1. Se3 Te1 W2, 2D form, +2.25% uniaxial strain in its plane, at right angles to a shortest lattice vector: DFT (PBEsol) (remark: doubtful) conduction band minimum below the vacuum level 3.97 eV
2. GaTe, sheet: DFT (PBE) conduction band minimum below the vacuum level 3.88 eV
3. gallium selenide, 2D form, -1.5% uniaxial strain in its plane, at right angles to a shortest lattice vector: r²SCAN+D3(BJ)-ATM conduction band minimum below the vacuum level 3.47 eV
4. Ga1 Sb3 Se4 Te2, 2D form, +1% biaxial strain in its plane: DFT (PBE) (remark: doubtful) conduction band minimum below the vacuum level 4.62 eV
5. ScSbS3, sheet: HSE06 hybrid DFT (remark: doubtful) conduction band minimum below the vacuum level 4.99 eV
6. nickel bromide, 2D form, +2% uniaxial strain in its plane, at right angles to a shortest lattice vector: DFT (PBEsol) conduction band minimum below the vacuum level 5.22 eV
7. InGaSe2, sheet, +3.2% uniaxial strain along a shortest lattice vector, other dimensions held: DFT-LDA (remark: doubtful) conduction band minimum below the vacuum level 4.53 eV
8. chromium thiophosphate, 2D form, -0.5% biaxial strain in its plane: DFT (PBEsol) conduction band minimum below the vacuum level 5.01 eV
9. In4 S2 Se1 Te1, 2D form, -2% uniaxial strain in its plane, at right angles to a shortest lattice vector: DFT (PBE) (remark: doubtful) conduction band minimum below the vacuum level 4.51 eV
10. Cd1 Cl6 Ti1, 2D form, +2.4% biaxial strain in its plane: HSE06 hybrid DFT conduction band minimum below the vacuum level 5.40 eV
11. Ge1 Pb3 Se4, 2D form: HSE06@PBE (remark: doubtful) conduction band minimum below the vacuum level 2.77 eV
12. Ti4SeS7, sheet, +1.5% uniaxial strain along a shortest lattice vector: DFT (PBE) (remark: doubtful: the cells may differ in a second way, such as a distortion that only some of them made, so their differences needn't come from the stated change) conduction band minimum below the vacuum level 5.60 eV